First-principles data

| crystal | symmetry | method | result |
|---|---|---|---|
| SrPtBi | Pnma | r²SCAN+rVV10 | average Bader volume of Sr 18.9 Å^3; average Bader volume of Pt 29.5 Å^3; average Bader volume of Bi 28.4 Å^3 |
| monoclinic La2Ge2Si | No. 12 | DFT-r2SCAN | average Bader volume of La 23.9 Å^3; average Bader volume of Ge 26.9 Å^3; average Bader volume of Si 22.1 Å^3 |
| monoclinic Pb2KIO6 | No. 14 | DFT-r2SCAN | average Bader volume of K 18.4 Å^3; average Bader volume of Pb 23.5 Å^3; average Bader volume of I 8.5 Å^3; average Bader volume of O 14.7 Å^3 |
| FrY(CO3)2 | C2/c | DFT-r2SCAN | average Bader volume of Fr 35.5 Å^3; average Bader volume of Y 12.5 Å^3; average Bader volume of C 3.0 Å^3; average Bader volume of O 15.4 Å^3 |
| tetragonal AlMnO4 | No. 109 | r²SCAN+U | average Bader volume of Mn 6.5 Å^3; average Bader volume of Al 3.1 Å^3; average Bader volume of O 11.3 Å^3 |
| hexagonal Al12Ni7La2 | No. 174 | DFT-r2SCAN | average Bader volume of La 21.1 Å^3; average Bader volume of Ni 23.8 Å^3; average Bader volume of Al 9.4 Å^3 |
| hexagonal BiInAg6 | No. 187 | DFT-r2SCAN | average Bader volume of Ag 18.7 Å^3; average Bader volume of In 20.0 Å^3; average Bader volume of Bi 23.9 Å^3 |
| orthorhombic CrAgLi2F8 | No. 65 | r²SCAN+U | average Bader volume of Li 3.2 Å^3; average Bader volume of Ag 15.3 Å^3; average Bader volume of Cr 6.3 Å^3; average Bader volume of F 13.7 Å^3 |
| ScRhIrSn | I-4m2 | DFT-r2SCAN | average Bader volume of Sc 9.6 Å^3; average Bader volume of Rh 18.4 Å^3; average Bader volume of Ir 21.7 Å^3; average Bader volume of Sn 16.2 Å^3 |
| rhombohedral ZnAgF6 | No. 148 | DFT-r2SCAN | average Bader volume of Ag 11.2 Å^3; average Bader volume of Zn 8.1 Å^3; average Bader volume of F 13.8 Å^3 |
| orthorhombic RuScY2 | No. 62 | DFT-r2SCAN | average Bader volume of Y 20.7 Å^3; average Bader volume of Sc 18.8 Å^3; average Bader volume of Ru 40.0 Å^3 |
| tetragonal YCmV2O8 | No. 119 | DFT-r2SCAN | average Bader volume of Y 12.2 Å^3; average Bader volume of Cm 16.1 Å^3; average Bader volume of V 7.5 Å^3; average Bader volume of O 15.3 Å^3 |